Calculated properties

| Crystal | System | Method | Remark | FS energy vs. lone neutral passivated center and H₂(g) [eV] |
|---|---|---|---|---|
| Si dangling-bond defect of the Si_2O≡Si type near the interface of HfO₂ on Si(001) | 0.4 Å into the Si from interface 1, the upper (001) face of Si against HfO2, total charge 0, reaction: Si-H + H′2 → Si-H′ + HH′ | r2SCAN+rVV10 | one path at one site in one model; the products have a lower arrangement; the same calculation in HSE06 missed its lab check | 0.26 |
| near-interface Ge dangling bond backed by three Ge, HfO₂ on Ge(001) | 0.7 Å into the Ge from interface 2, the lower (001) face of Ge against HfO2, total charge 0, reaction: Ge-H + H′2 → Ge-H′ + HH′ | r²SCAN | one path at one site in one model; an end point may not be fully relaxed; not checked against measurements | 0.03 |